| formula | symmetry | system | functional | result | experiment |
|---|---|---|---|---|---|
| MgCdSe2 | Cm | (010) surface, 10.6 Å film | r2SCAN+rVV10 | ionisation energy 6.25 eV | - |
| Zr2Si | I4/mmm | (100) surface, 9.7 Å film | HSE06 | calculated bandgap energy 0.00 eV | bulk Zr2Si (tetragonal, I4/mcm): band gap 0 eV (metallic, no gap) |